PET-OMat-S (machine-learned potential) gives MgBi2O6 [P4_2/mnm] (under biaxial strain of +1% in the (001) plane, other dimensions fixed) a lowest optical phonon at the zone centre (negative if imaginary) of 38.26 cm⁻¹.